Calculated properties

Within Stillinger-Weber (force field), ordered ZnS<sub>0.8</sub>Te<sub>0.2</sub> [R3m] is found to have a volume of 21.8 Å³/atom. Within LDA, CdSiAs2 [P-4m2] is found to have a bulk modulus of 70 GPa.